r²SCAN+rVV10 gives Al$_2$As$_4$Cs$_2$Si (Ibam, orthorhombic) an E$_f$ of -0.6 eV/atom.